When orthorhombic barium calcium ruthenium oxide (BaCa2RuO5) (Immm) is calculated with r²SCAN, the electrons per atom (filled shells, Ba 5p) is 5.9, the band centre from the Fermi level (filled shells, Ba 5p) is -12.85 eV, the electrons per atom (filled shells, Ru 4d) is 5.9, the band centre from the Fermi level (filled shells, Ru 4d) is -4.13 eV, the electrons per atom (filled shells, O 2p) is 5.2 and the band centre from the Fermi level (filled shells, O 2p) is -3.90 eV.
When TiNi2Cu2 (Immm) is calculated with r²SCAN, the reflectance (450 nm) is 57 %, the reflectance (550 nm) is 56 %, the reflectance (633 nm) is 55 % and the reflectance (650 nm) is 55 %.
When orthorhombic Na2(IO3)(OH) (Pmn21) is calculated with r²SCAN, the mean Bader charge (Na) is 0.88 e, the mean Bader charge (H) is 0.53 e, the mean Bader charge (I) is 2.63 e and the mean Bader charge (O) is -1.23 e.
We ran r2SCAN+rVV10 on rhombohedral PuIClF (R3m) and found that its formation energy is -2.7 eV/atom.
When rhombohedral La2MgCo9 intermetallic (R3m) is calculated with r²SCAN, the volume is 15 Å³/atom.
We ran r²SCAN on Ba3MgAu3 (C2/m) and found that its resistivity times mean free path along worst axis is 33.2 ×10⁻¹⁶ Ω m².
When monoclinic barium palladium iridium oxide (Ba2PdIrO6) (C2/m) is calculated with r²SCAN, the electron mass (along b) is 13 m_e and the electron mass (at 17° from [10−1]) is 14 m_e.
When monoclinic Li2Cu2TeO6 (C2/m) is calculated with r²SCAN, the hole mass (at 2° from a) is 2.3 m_e, the hole mass (along b) is 9.1 m_e and the hole mass (at 2° from the normal to the ab plane) is 19 m_e.
We ran r2SCAN+rVV10 on monoclinic cerium silver bromide (CeAg2Br8) (C2/m) and found that its mean Bader charge (Ag) is 0.47 e, its mean Bader charge (Ce) is 2.02 e and its mean Bader charge (Br) is -0.37 e.
When Ag5(PO4)F2 (Amm2) is calculated with r²SCAN, the electron mass (along a) is 0.34 m_e, the electron mass (along c) is 0.50 m_e and the electron mass (along b) is 0.60 m_e.
When ScPd6Ag (P4/mmm) is calculated with r²SCAN, the permittivity at 633 nm (ε1) is 2.6 and the permittivity at 633 nm (ε2) is 17.
We ran r2SCAN+rVV10 on monoclinic thallium chromium telluride (Tl2Cr3Te6) (C2/m) and found that its plasma frequency is 2.20 eV, its rms Fermi velocity is 4.37 ×10⁵ m/s, its resistivity times mean free path is 46.6 ×10⁻¹⁶ Ω m², its lowest plasma frequency is 1.82 eV, its highest plasma frequency is 2.37 eV and its resistivity times mean free path along best axis is 38.8 ×10⁻¹⁶ Ω m².
We ran r²SCAN on monoclinic NaPr2(SO4)2F3 (C2/c) and found that its bulk modulus is 93 GPa.
We ran r2SCAN+rVV10 on triclinic Li2Sb4S7 (P-1) and found that its nearest neighbours (Sb–S) is 2.43 Å and its nearest neighbours (Li–S) is 2.50 Å.
When tetragonal Co4Zn intermetallic (I4/m) is calculated with r²SCAN, the elastic constant (C16) is -52.6 GPa.
When tetragonal SrMgZnIn2 intermetallic (I4mm) is calculated with r²SCAN, the mean Bader charge (Sr) is 1.34 e, the mean Bader charge (Mg) is 1.21 e, the mean Bader charge (Zn) is -0.98 e and the mean Bader charge (In) is -0.79 e.
We ran r²SCAN on monoclinic TaP2O7 (P21) and found that its sizes of spin moments (with spin-orbit coupling, Ta) is 0.40 μB and its net spin moment (with spin-orbit coupling) is 0.97 μB per formula unit.
We ran HSE06 on cubic francium lithium actinium chloride (Fr2LiAcCl6) (Fm-3m) and found that its computed band gap is 6.4 eV.
We ran r²SCAN on trigonal strontium magnesium rhodium oxide (Sr3MgRh2O9) (P-3m1) and found that its nearest neighbours (Rh–O) is 1.90 Å, its nearest neighbours (Mg–O) is 2.02 Å and its nearest neighbours (Sr–O) is 2.76 Å.
When tetragonal La2Cu2AsO2Se (P4mm) is calculated with r²SCAN, the mean interband ε2 from 800 to 2500 nm is 4.6.
When tetragonal SrMgZnSn2 intermetallic (I-4m2) is calculated with r²SCAN, the electrons per atom (filled shells, Zn 3d) is 10, the band centre from the Fermi level (filled shells, Zn 3d) is -7.87 eV, the electrons per atom (filled shells, Sn 5s) is 1.6, the band centre from the Fermi level (filled shells, Sn 5s) is -7.95 eV, the electrons per atom (filled shells, Sn 5p) is 3.9 and the band centre from the Fermi level (filled shells, Sn 5p) is -2.77 eV.
We ran r²SCAN on tetragonal Ca2MgCu4 intermetallic (I4/mcm) and found that its electrons per atom (filled shells, Cu 3d) is 9.8 and its band centre from the Fermi level (filled shells, Cu 3d) is -3.06 eV.
We ran r²SCAN on Y4Rh3Cu (P4/mmm) and found that its states at the Fermi level per eV per atom of its element (Y 4d) is 0.49, its states at the Fermi level per eV per atom of its element (Rh 4d) is 0.53 and its states at the Fermi level per eV per atom of its element (Cu 3d) is 0.10.
We ran r²SCAN on hexagonal lanthanum nickel silicide (La2NiSi3) (P6/mmm) and found that its colour CIELAB (L*) is 75, its colour CIELAB (a*) is -3, its colour CIELAB (b*) is 4 and its colour CIELAB (C*) is 5.